Calculated properties

[r2SCAN meta-GGA] amorphous In-Ga-Zn oxide (In:Ga:Zn = 1:3:2), O atom (bonded to 1 In, 1 Ga and 1 Zn; 2.53 Å from the defect) at interstitial H (charge -1; as H on metal; nearest metals Ga at 1.6 Å, Ga at 2.5 Å, Zn at 2.8 Å, Zn at 2.9 Å and Zn at 3.4 Å) (remark: such values missed their lab check; a learned potential made the glass; usually not the lowest form at this charge; includes a lasting rearrangement of the glass): ¹⁷O quadrupole coupling constant (C_Q) = 5.13 MHz, EFG tensor asymmetry = 0.56
[HSE06 on r2SCAN geometries] amorphous InGaZnO₄ (a-InGaZnO₄), O atom (bonded to 2 In and 1 Ga; 2.82 Å from the defect) at an O vacancy holding two H (charge +2; as one H on metal and a hydroxyl; the missing O was bonded to 3 In and 1 Zn; nearest metals In at 1.8 Å, Zn at 2.0 Å, In at 2.4 Å, In at 2.6 Å and Ga at 3.5 Å) (remark: such values missed their lab check; a learned potential made the glass; includes a lasting rearrangement of the glass): ¹⁷O quadrupole coupling constant (C_Q) = 4.20 MHz
[r2SCAN meta-GGA] non-crystalline In-Ga oxide of metal composition In:Ga = 1:5, O atom (bonded to 3 Ga; 3.05 Å from the defect) (the lower in coupling of 2 such) at an O vacancy (charge 0; the missing O was bonded to 3 Ga; nearest metals Ga at 1.5 Å, Ga at 1.6 Å, Ga at 2.3 Å, In at 3.1 Å and Ga at 3.4 Å) (remark: such values missed their lab check; a learned potential made the glass): ¹⁷O quadrupole coupling constant (C_Q) = 4.86 MHz, EFG tensor asymmetry = 0.30
[r2SCAN meta-GGA] non-crystalline Ga-Zn oxide of metal composition Ga:Zn = 1:2, O atom (bonded to 2 Ga and 2 Zn; 2.96 Å from the defect) at an O vacancy holding one H (charge +1; as H on metal; the missing O was bonded to 2 Ga and 2 Zn; nearest metals Ga at 1.7 Å, Zn at 2.5 Å, Zn at 2.7 Å, Zn at 3.4 Å and Ga at 3.6 Å) (remark: such values missed their lab check; a learned potential made the glass; includes a lasting rearrangement of the glass): ¹⁷O quadrupole coupling constant (C_Q) = -2.96 MHz, EFG tensor asymmetry = 0.89
[r2SCAN meta-GGA] a-InGaZnO (In:Ga:Zn = 2:3:1), O atom (bonded to 2 Ga and 2 Zn; 2.93 Å from the defect) at interstitial H (charge +1; as a hydroxyl; nearest metals Ga at 2.4 Å, Ga at 2.7 Å, In at 2.7 Å, Zn at 2.8 Å and Ga at 2.9 Å) (remark: such values missed their lab check; a learned potential made the glass): ¹⁷O quadrupole coupling constant (C_Q) = -1.89 MHz, EFG tensor asymmetry = 0.59
[LAK on r2SCAN geometries] amorphous In-Ga-Zn oxide (In:Ga:Zn = 4:1:1), O atom (bonded to 2 In and 2 Ga; 2.98 Å from the defect) at an O vacancy (charge 0; the missing O was bonded to 2 In and 2 Ga; nearest metals Ga at 1.5 Å, Ga at 1.7 Å, In at 2.3 Å, In at 2.4 Å and Ga at 3.4 Å) (remark: such values missed their lab check; a learned potential made the glass; the structure isn't a minimum in HSE06): ¹⁷O quadrupole coupling constant (C_Q) = -2.08 MHz
[r2SCAN meta-GGA] non-crystalline In-Ga oxide of metal composition In:Ga = 1:1, O atom (of a hydroxyl; neighbours Ga at 1.90 Å (which has 4 O), In at 2.28 Å (6 O), In at 2.56 Å (7 O); H at 0.979 Å; 0.98 Å from the defect) at interstitial H (charge +1; as a hydroxyl; nearest metals Ga at 2.4 Å, In at 2.7 Å, Ga at 3.0 Å, Ga at 3.0 Å and In at 3.1 Å) (remark: such values missed their lab check; a learned potential made the glass; the sign means little, as η is near 1): ¹⁷O quadrupole coupling constant (C_Q) = 5.99 MHz, EFG tensor asymmetry = 1
[HSE06 on r2SCAN geometries] a-InGaZnO (In:Ga:Zn = 3:1:2), O atom (bonded to 3 In and 1 Zn at 2.09 to 2.29 Å), pristine, quenched model 7 (remark: such values missed their lab check; a learned potential made the glass; the sign means little, as η is near 1): ¹⁷O quadrupole coupling constant (C_Q) = -2.36 MHz
[r2SCAN meta-GGA] non-crystalline In-Ga oxide of metal composition In:Ga = 3:1, O atom (bonded to 2 In and 1 Ga; 3.19 Å from the defect) (the lower in coupling of 2 such) at an O vacancy (charge 0; the missing O was bonded to 3 In and 1 Ga; nearest metals In at 1.9 Å, In at 2.2 Å, In at 2.5 Å, Ga at 3.1 Å and Ga at 3.5 Å) (remark: such values missed their lab check; a learned potential made the glass; it may ionize in a larger cell; includes a lasting rearrangement of the glass): ¹⁷O quadrupole coupling constant (C_Q) = 4.68 MHz, EFG tensor asymmetry = 0.58
[HSE06 on r2SCAN geometries] a-InGaZnO (In:Ga:Zn = 2:1:2), O atom (bonded to 2 In and 1 Zn at 2.15 to 2.16 Å), pristine, quenched model 3 (remark: such values missed their lab check; a learned potential made the glass): ¹⁷O quadrupole coupling constant (C_Q) = 3.10 MHz
[HSE06 on r2SCAN geometries] a-InGaZnO (In:Ga:Zn = 4:2:3), O atom (neighbours Ga at 1.90 Å (which has 3 O), In at 2.07 Å (5 O), In at 2.33 Å (6 O), In at 2.40 Å (5 O); 2.42 Å from the defect) at an O vacancy (charge 0; the missing O was bonded to 2 In and 1 Ga; nearest metals Ga at 1.6 Å, In at 1.8 Å, In at 1.9 Å, In at 3.1 Å and Ga at 3.3 Å) (remark: such values missed their lab check; a learned potential made the glass): ¹⁷O quadrupole coupling constant (C_Q) = 4.06 MHz, EFG tensor asymmetry = 0.79
[LAK on r2SCAN geometries] non-crystalline In-Zn oxide of metal composition In:Zn = 2:1, O atom (bonded to 4 In; 3.44 Å from the defect) at an O vacancy (charge 0; the missing O was bonded to 3 In; nearest metals In at 1.7 Å, In at 1.8 Å, In at 2.8 Å, In at 3.3 Å and In at 3.7 Å) (remark: such values missed their lab check; a learned potential made the glass): ¹⁷O quadrupole coupling constant (C_Q) = -1.98 MHz
[r2SCAN meta-GGA] a-InGaZnO (In:Ga:Zn = 2:1:1), O atom (bonded to 2 In and 1 Zn; 3.26 Å from the defect) at an O vacancy holding two H (charge 0; as two H on metals; the missing O was bonded to 4 In; nearest metals In at 1.9 Å, In at 2.4 Å, In at 2.6 Å, In at 3.5 Å and In at 3.6 Å) (remark: such values missed their lab check; a learned potential made the glass; includes a lasting rearrangement of the glass): ¹⁷O quadrupole coupling constant (C_Q) = -3.81 MHz, EFG tensor asymmetry = 0.82
[HSE06 on r2SCAN geometries] amorphous In-Ga-Zn oxide (In:Ga:Zn = 2:1:3), O atom (bonded to 3 In and 1 Zn; to 2 In and 1 Zn without the defect; 2.62 Å from the defect) at an O vacancy holding two H (charge 0; as two H on metals; the missing O was bonded to 1 In and 2 Zn; nearest metals Zn at 2.2 Å, In at 2.2 Å, Zn at 2.4 Å, In at 2.9 Å and Zn at 3.2 Å) (remark: such values missed their lab check; a learned potential made the glass): ¹⁷O quadrupole coupling constant (C_Q) = 3.73 MHz
[r2SCAN meta-GGA] amorphous In₂O₃ (a-In₂O₃), O atom (bonded to 4 In at 2.12 to 2.20 Å), pristine, quenched model 4 (remark: such values missed their lab check; a learned potential made the glass; the sign means little, as η is near 1): ¹⁷O quadrupole coupling constant (C_Q) = -1.71 MHz, EFG tensor asymmetry = 0.96
[LAK on r2SCAN geometries] non-crystalline Ga-Zn oxide of metal composition Ga:Zn = 5:1, O atom (bonded to 3 Ga; 3.01 Å from the defect) at an O vacancy holding one H (charge -1; as H on metal; the missing O was bonded to 3 Ga; nearest metals Ga at 1.5 Å, Ga at 1.7 Å, Ga at 1.9 Å, Ga at 3.3 Å and Ga at 3.5 Å) (remark: such values missed their lab check; a learned potential made the glass; metals trap two of the electrons, and in HSE06 such forms are almost never as stable as charge +1): ¹⁷O quadrupole coupling constant (C_Q) = 5.20 MHz
[HSE06 on r2SCAN geometries] amorphous In-Ga-Zn oxide (In:Ga:Zn = 1:1:2), O atom (bonded to 1 In, 1 Ga and 2 Zn; 3.54 Å from the defect) at interstitial H (charge -1; as H on metal; nearest metals Zn at 1.7 Å, In at 1.9 Å, Zn at 3.2 Å, Ga at 3.3 Å and Ga at 3.3 Å) (remark: such values missed their lab check; a learned potential made the glass; usually not the lowest form at this charge): ¹⁷O quadrupole coupling constant (C_Q) = 3.03 MHz
[LAK on r2SCAN geometries] amorphous In-Ga-Zn oxide (In:Ga:Zn = 2:2:1), O atom (bonded to 1 In, 1 Ga and 1 Zn at 1.82 to 2.05 Å), defect-free, quenched sample 7 (remark: such values missed their lab check; a learned potential made the glass): ¹⁷O quadrupole coupling constant (C_Q) = 4.44 MHz
[LAK on r2SCAN geometries] amorphous In-Ga-Zn oxide (In:Ga:Zn = 1:2:1), O atom (bonded to 3 Ga and 1 Zn at 1.84 to 2.31 Å), defect-free, quenched sample 1 (remark: such values missed their lab check; a learned potential made the glass): ¹⁷O quadrupole coupling constant (C_Q) = -3.17 MHz
[LAK on r2SCAN geometries] a-InGaZnO (In:Ga:Zn = 1:1:4), O atom (bonded to 1 In, 1 Ga and 2 Zn; 2.80 Å from the defect) at an O vacancy (charge +2; the missing O was bonded to 1 In, 1 Ga and 1 Zn; nearest metals In at 2.2 Å, Zn at 2.3 Å, Ga at 2.8 Å, Zn at 3.1 Å and Zn at 3.4 Å) (remark: such values missed their lab check; a learned potential made the glass): ¹⁷O quadrupole coupling constant (C_Q) = 2.24 MHz
[HSE06 on r2SCAN geometries] a-InGaZnO (In:Ga:Zn = 3:2:1), O atom (bonded to 3 In; to 4 In without the defect; 2.10 Å from the defect) at an O vacancy (charge +2; the missing O was bonded to 2 In and 1 Zn; nearest metals In at 2.3 Å, In at 2.6 Å, Zn at 2.8 Å, Ga at 2.9 Å and Ga at 3.4 Å) (remark: such values missed their lab check; a learned potential made the glass): ¹⁷O quadrupole coupling constant (C_Q) = 5.46 MHz
[LAK on r2SCAN geometries] a-InGaZnO (In:Ga:Zn = 5:1:6), O atom (bonded to 1 In and 3 Zn at 2.00 to 2.17 Å), pristine, quenched model 2 (remark: such values missed their lab check; a learned potential made the glass): ¹⁷O quadrupole coupling constant (C_Q) = 1.64 MHz
[LAK on r2SCAN geometries] a-InGaZnO (In:Ga:Zn = 3:1:1), O atom (bonded to 3 In; 2.85 Å from the defect) at an O vacancy holding one H (charge -1; as H on metal; the missing O was bonded to 3 In; nearest metals In at 1.8 Å, In at 1.9 Å, In at 2.1 Å, Ga at 3.5 Å and In at 3.7 Å) (remark: such values missed their lab check; a learned potential made the glass; it may ionize in a larger cell; metals trap two of the electrons, and in HSE06 such forms are almost never as stable as charge +1): ¹⁷O quadrupole coupling constant (C_Q) = 4.62 MHz
[HSE06 on r2SCAN geometries] amorphous Ga₂O₃ (a-Ga₂O₃), O atom (bonded to 4 Ga; 2.52 Å from the defect) at interstitial H (charge -1; as a hydroxyl; nearest metals Ga at 2.4 Å, Ga at 2.6 Å, Ga at 2.7 Å, Ga at 2.8 Å and Ga at 2.9 Å) (remark: such values missed their lab check; a learned potential made the glass; metals trap two of the electrons, and in HSE06 such forms are almost never as stable as charge +1; includes a lasting rearrangement of the glass): ¹⁷O quadrupole coupling constant (C_Q) = -2.38 MHz
[HSE06 on r2SCAN geometries] non-crystalline In-Ga oxide of metal composition In:Ga = 2:1, O atom (bonded to 2 In and 1 Ga; 3.82 Å from the defect) at an O vacancy holding two H (charge 0; as two H on metals; the missing O was bonded to 3 In and 1 Ga; nearest metals Ga at 1.9 Å, In at 2.2 Å, In at 2.3 Å, In at 2.5 Å and In at 3.4 Å) (remark: such values missed their lab check; a learned potential made the glass): ¹⁷O quadrupole coupling constant (C_Q) = 5.42 MHz
[LAK on r2SCAN geometries] non-crystalline In-Zn oxide of metal composition In:Zn = 1:1, O atom (bonded to 3 In and 1 Zn; 3.45 Å from the defect) at an O vacancy holding one H (charge +1; as H on metal; the missing O was bonded to 4 In; nearest metals In at 2.1 Å, In at 2.2 Å, In at 2.8 Å, Zn at 3.2 Å and In at 3.2 Å) (remark: such values missed their lab check; a learned potential made the glass; includes a lasting rearrangement of the glass): ¹⁷O quadrupole coupling constant (C_Q) = 3.73 MHz
[HSE06 on r2SCAN geometries] non-crystalline In-Zn oxide of metal composition In:Zn = 1:3, O atom (bonded to 1 In and 2 Zn; 3.24 Å from the defect) at an O vacancy holding one H (charge -1; as H on metal; the missing O was bonded to 1 In and 3 Zn; nearest metals Zn at 2.0 Å, Zn at 2.1 Å, Zn at 2.4 Å, In at 2.5 Å and Zn at 3.1 Å) (remark: such values missed their lab check; a learned potential made the glass; it may ionize in a larger cell; metals trap two of the electrons, and in HSE06 such forms are almost never as stable as charge +1; includes a lasting rearrangement of the glass): ¹⁷O quadrupole coupling constant (C_Q) = 4.52 MHz
[r2SCAN meta-GGA] amorphous In-Zn oxide (In:Zn = 1:5), O atom (bonded to 4 Zn; 3.44 Å from the defect) at interstitial H (charge -1; as H on metal; nearest metals Zn at 1.7 Å, Zn at 1.9 Å, Zn at 2.3 Å, Zn at 2.6 Å and Zn at 3.1 Å) (remark: such values missed their lab check; a learned potential made the glass; usually not the lowest form at this charge): ¹⁷O quadrupole coupling constant (C_Q) = -2.02 MHz, EFG tensor asymmetry = 0.10
[HSE06 on r2SCAN geometries] non-crystalline In-Zn oxide of metal composition In:Zn = 5:1, O atom (neighbours Zn at 2.00 Å (which has 4 O), In at 2.06 Å (4 O), In at 2.18 Å (6 O), In at 2.33 Å (6 O); 3.22 Å from the defect) at an O vacancy (charge 0; the missing O was bonded to 3 In and 1 Zn; nearest metals In at 1.8 Å, Zn at 2.4 Å, In at 2.6 Å, In at 2.7 Å and In at 3.0 Å) (remark: such values missed their lab check; a learned potential made the glass; it may ionize in a larger cell): ¹⁷O quadrupole coupling constant (C_Q) = -3.22 MHz, EFG tensor asymmetry = 0.70